First-principles data

Formula  Space group  System  Functional  Remark  Result
freestanding (110)-oriented tetragonal ZrO2 (P42/nmc) thin film with a thickness of 6 cation layers  -  indexed on a 3.6 × 3.6 × 5.2 Å cell, with 2 × (O replaced by NH) on each face per 26 Å² cell  r2SCAN on r2SCAN+rVV10 geometries  not checked against measurements; it may have no barrier to the lower form; sensitive to the arrangement of H; only metastable  abs(E_vac(top face) − E_vac(bottom face)) 0.01 eV
thermal ALD of Mo3Si on Si-terminated Mo3Si(110) from MoCl4, then SiH2I2  -  doses: 10 Pa for 2 s then 100 Pa for 10 s, with 5 s purges  a mean-field microkinetic model on r2SCAN+rVV10//rev-vdW-DF2 (worse than guessing on published processes)  this model missed its lab check; some by-products' volatility is assumed; self-limited growth, off the film's composition; the amount may depend on the film's assumed reach  net growth per cycle (GPC) of Mo at 300 °C 23 atoms/nm²; net growth per cycle (GPC) of Si at 300 °C 45 atoms/nm²; net growth per cycle (GPC) of Mo at 400 °C 23 atoms/nm²; net growth per cycle (GPC) of Si at 400 °C 46 atoms/nm²
hydrogenated amorphous silicon nitride (SiN:H) with 20% H (modelled as Si44N62H26)  -  one CH4 molecule, at one cell's lowest site, centred 2.1 Å from the nearest atom of the undisturbed glass, closest contact H to H 1.76 Å  r2SCAN+rVV10  not checked against measurements; the glass is a bond-switching model  energy of solution from the gas phase (negative if energetically favourable) 0.29 eV; E_sol(with ZPE) − E_sol(without ZPE) 0.10 eV
amorphous Ga2O3  -  O atom (bonded to 3 Ga; 3.07 Å from the defect) at interstitial H (charge +1; as a hydroxyl; nearest metals Ga at 2.3 Å, Ga at 2.3 Å, Ga at 2.8 Å, Ga at 2.8 Å and Ga at 3.2 Å)  DFT-r2SCAN  such values missed their lab check; a learned potential made the glass  ¹⁷O C_Q 5.73 MHz; asymmetry parameter η of the electric field gradient tensor 0.17
ZrHfO4  Pc  Al_Hf-N_O pair, an ordered alloy, in its lowest form at each charge  DFT-HSE06  the pair may not be bound; its two charges lie on unlike sites or axes; not checked against measurements  charge-state transition level (2-/1+) referenced to the VBM 2.45 eV; d(ET − EV)/dp, +1/-2 level -3 meV/GPa; d(EC − ET)/dp, +1/-2 level 14 meV/GPa
6L-MoS2 in the AbA–BcB–CaC–AbA–BcB–CaC stacking configuration  -  sites lettered from the bottom, anions in capitals  r2SCAN+rVV10  not checked against measurements  areal binding energy per interlayer interface 22.18 meV/Å²
gaseous MgCl(OtBu)⁺  -  doublet, cation of: (tert-butoxo)chloromagnesium  ωB97X-D3(BJ)  -  vibrational zero-point energy 3.403 eV
amorphous ZrO2 on amorphous SiO2  -  Zr atom (bonded to 7 O at 2.00 to 2.61 Å; 5.8 Å into the amorphous ZrO2 from the interface) in a stack  HSE06 ΔSCF  atoms' shifts narrowly missed their lab check; one small model of the interface  zirconium 3d binding energy minus its average over the interior of the amorphous ZrO2 layer 0.27 eV
adsorbed CCC on Al/Co-terminated CoAl(110)  -  -  r2SCAN+rVV10//rev-vdW-DF2  the same calculation in rev-vdW-DF2 missed its lab check; the energy of spin polarization is rev-vdW-DF2's; the program warned about an electronic state; the slab's lower magnetic state isn't used  formation energy with CH4(g) and H2(g) as reference states 5.37 eV
ZnO  -  Pt_Zn, charge +1, spin 1/2, about Cs symmetry, nucleus: Pt with 5 O at 2.03 to 2.21 Å, part of the defect and with the most spin  r2SCAN on HSE06 geometries  transition-metal guests' couplings missed their lab check; the orbital term is left out, and may be large; in a test radical the isotropic part was over 25% off the all-electron value  anisotropic ¹⁹⁵Pt hyperfine coupling constant b (A∥ = a + 2b) 197 MHz
F⁻-mediated Ge–Ge scission of Ge(GeH3)(SiH3)(OH)-GeH3 (a cluster representing SiGe) in aqueous medium  -  3 further explicit waters, etchant at 1 mol/L, direct path with no adduct  ωB97M-V/SMD//B3LYP-D4  this method missed its lab check; the change with temperature is unreliable; ωB97M-V's barriers for Ge and SiGe are far above those from measured etch rates  ΔG‡ at 80 °C (maximum rise in G from the reactants or any prior minimum) 142.6 kJ/mol; base-10 logarithm of the per-bond Eyring rate in s⁻¹ at 80 °C and an etchant concentration of 1 mol L⁻¹ -8.2
InGaZnO4 (amorphous, low density, 5.24 g/cm³)  -  Ga atom (bonded to 4 O; 3.85 Å from the defect) at an O vacancy (charge +2; the missing O was bonded to 2 Ga and 1 Zn; nearest metals Zn at 2.3 Å, Ga at 2.5 Å, Ga at 2.7 Å, In at 3.3 Å and Ga at 3.8 Å)  LAK on r2SCAN geometries  such values missed their lab check; a learned potential made the glass; includes a lasting rearrangement of the glass; the sign means little, as η is near 1  ⁷¹Ga QCC (C_Q) -12.6 MHz
ZnF2(110) slab with one more ZnF2 unit  -  reaction Zn* + 2 F* + 2 Al(CH3)3(g) → Zn(CH3)2(g) + 2 AlF(CH3)2(g) at the added Zn atom (originally bonded to 5 F), 1.65 nm² cell  HSE06-D3(BJ)//r2SCAN+rVV10  r2SCAN+rVV10 missed its lab check on which materials etch  total reaction energy per atom removed -0.30 eV
aqueous conversion of [Nb(C6H6O7)(OH)3] (distorted octahedral, singlet, ligand bound by 1 alcohol O and 2 carboxyl O, protonated at carboxyl O ×2) to [NbO(C6H6O7)(OH)(H2O)2] (octahedral, singlet, ligand bound by 1 alcohol O and 1 carboxyl O, protonated at carboxyl O ×2)  -  balanced by liquid water; ligand, in any protonation state: citrate  ωB97M-V/SMD//B3LYP-D4 with no outer waters  not checked against measurements  Gibbs energy change under standard-state conditions at 25 °C 15.4 kJ/mol
rhombohedral TiBaO3  -  K_i  DFT-r2SCAN  -  Bader charge on K for defect charge state q = +1 0.70 e
B-Ta2O5  -  Si_O, on the 4e site with 2 Ta neighbours at a mean 1.91 Å, in the growth that favours it most, with chemical potentials relative to the elements of -0.85 eV for Si and -4.1 eV for O  r2SCAN with HSE06 band edges  not checked against measurements  formation energy at the VBM for charge state +3 -7.68 eV
gaseous Ta(allyl)Cl4  -  name: (allyl)tetrachlorotantalum  binary-encounter-Bethe (BEB) theory on Hartree-Fock orbitals with an ωB97M-V threshold  not checked against measurements; Hartree-Fock's electronic state may differ from DFT's  electron-impact total ionization cross section (TICS) at 10 eV 0.0886 Å²; electron-impact total ionization cross section (TICS) at 12 eV 0.415 Å²; electron-impact total ionization cross section (TICS) at 15 eV 2.43 Å²; electron-impact total ionization cross section (TICS) at 20 eV 7.80 Å²; electron-impact total ionization cross section (TICS) at 30 eV 15.2 Å²; electron-impact total ionization cross section (TICS) at 50 eV 21.3 Å²
amorphous SiO2 with 4.1 OH per nm²  -  adsorbed product of the step O-H* + (O)2BCl* → (O)3B* + HCl (earlier: BCl3 binds at O-H and loses Cl as HCl, then the grafted group loses Cl as HCl to another O-H), coverage 0.69 per nm²  r2SCAN on r2SCAN+rVV10 geometries  one small patch, and a learned potential made the glass; the surface is metastable, as it has a lower form; the product may have lower forms  vacuum level (VL) shift due to the adsorbate, referenced to the adsorbate-free surface -0.05 eV
β-Si3N4  -  Fe_Si, charge 0, spin 2, about Cs symmetry, nucleus: N with 2 Si at 1.70 to 1.71 Å and 1 Fe at 1.86 Å, 1.86 Å from the atom with the most spin, mean of 2 alike  r2SCAN on HSE06 geometries  the ground state is unsure  ¹⁴N nuclear quadrupole coupling constant -0.76 MHz; Voronoi spin population of the atom 0.168 electrons
melt-quenched SiC thin film on CsCl-type RuAl(110)  -  layer of 44 atoms per nm², mean of 2 samples, 101 Å² surface cell  LAK + Boltzmann transport  the same calculation in r2SCAN missed its lab check on pure metals; a learned potential made the layer  1 - p (0 for a specular surface) 0.477; surface-scattering contribution to the resistivity–thickness product per surface, thick-film limit, averaged over current directions 5.22 μΩ cm nm; resistivity increase due to surface scattering times film thickness, per surface, for thick films carrying current along [001] 1.84 μΩ cm nm; resistivity increase due to surface scattering times film thickness, per surface, for thick films carrying current along [1-10] 8.62 μΩ cm nm
the reaction SiClI3* → SiClI2* + I* on Si/Ti-terminated C54-TiSi2(131) (axes a < b < c)  -  -  harmonic transition-state theory on RPBE//rev-vdW-DF2  it probably has a faster way to split; no saddle, as the path falls straight to the products; a reactant or product has no intact minimum  300 °C reverse rate constant per site at unit coverages, log10(k/s⁻¹) 0.0
parallel-aligned WS2 bilayer with the top layer shifted halfway from AbA BcB to AbA CaC stacking  -  at +4% biaxial strain, sites lettered from the bottom, anions in capitals  optB86b-vdW  not checked against measurements; sensitive to the choice of valence shells  energy relative to AbA BcB stacking 16.94 meV per unit cell; perpendicular distance between facing atomic planes of neighbouring layers 3.132 Å
amorphous In-Zn-O with In:Zn = 1:3  -  O atom (bonded to 2 In and 2 Zn; 2.94 Å from the defect) at an O vacancy holding one H (charge -1; as H on metal; the missing O was bonded to 1 In and 3 Zn; nearest metals Zn at 1.9 Å, Zn at 2.0 Å, Zn at 2.1 Å, In at 2.1 Å and Zn at 3.0 Å)  LAK on r2SCAN geometries  such values missed their lab check; a learned potential made the glass; it may ionize in a larger cell; metals trap two of the electrons, and in HSE06 such forms are almost never as stable as charge +1  ¹⁷O C_Q -3.31 MHz
ZrO2:Mn (Pca2₁, 6.25% cation-site substitution, 3.12% of O sites vacant for charge balance)  -  stress-free, one quasi-random Zr30Mn2O62 cell, lowest unconstrained path found for polarization reversal in 32 formula units  HSE06 on r2SCAN+rVV10 geometries  -  theoretical band gap (at the transition state) 3.71 eV
free-standing (101)-cut membrane of rutile-structured GeO2 (P42/mnm) comprising 6 cationic layers  -  2×1 cell, with 1 H2O taken up on each face per 46 Å² cell  r2SCAN+rVV10  not checked against measurements  effective co-ordination number of cation layer 1, counting inwards from each face and averaging the two 4.8; effective co-ordination number of cation layer 2, counting inwards from each face and averaging the two 6.0; effective co-ordination number of cation layer 3, counting inwards from each face and averaging the two 6.0
antipolar orthorhombic (Pbca) ZrO2 with Sn on 25% of the cation sites  -  stress-free, one quasi-random Zr24Sn8O64 cell  r2SCAN+rVV10  not checked against measurements  energy difference from the polar Pca2_1 phase, E − E(Pca2_1) -4.0 meV per formula unit
Si  -  As_Si-Zn_Si pair, in its lowest form at each charge  DFT-HSE06  -  charge-state transition level (1-/0) referenced to the VBM 0.33 eV; d(ET − EV)/dp, 0/-1 level -4 meV/GPa; d(EC − ET)/dp, 0/-1 level -13 meV/GPa
gaseous InBr3(NCMe)  -  name: (acetonitrile)tribromoindium  binary-encounter-Bethe (BEB) theory on Hartree-Fock orbitals with an ωB97M-V threshold  not checked against measurements  maximum total electron-impact ionization cross section 21.7 Å²; electron energy E_max at peak ionization cross section 66 eV
GaN(0001), with three Cl for every four top Ga atoms  -  top Ga atom (originally bonded to 3 N and 2 Cl), 1.05 nm² cell  r2SCAN+rVV10  the polar slab has an unscreened field  atomic charge of Ga from Bader analysis 1.68 e; bond length from the Ga atom to its nearest bonded surface atom 1.95 Å
wurtzite AlN with B on 12.5% of the cation sites  -  stress-free, one quasi-random Al42B6N48 cell, uniform polarization reversal through the layered hexagonal structure  r2SCAN+rVV10  -  saddle-point volume per cation site 18.99 Å³; lattice parameter ratio c/a of the transition-state structure 1.397; theoretical band gap (at the transition state) 3.70 eV
the gas-phase dissociative ionization e⁻ + CuHCl → CuCl⁺ + H + 2 e⁻  -  -  B2GP-PLYP-D3(BJ)//ωB97X-D3(BJ)  not checked against measurements  minimum energy thermochemically required for the reaction at 0 K 10.95 eV
a (111) superlattice of perovskite SrTiO3 and SrHfO3  -  3 and 1 cation planes in turn, stress-free, space group P-1  r2SCAN+rVV10  not checked against measurements  proportion of the valence band edge derived from oxygen states 0.97; normalized projection of the CBM onto Ti atoms 0.87; normalized projection of the CBM onto Hf atoms 0.05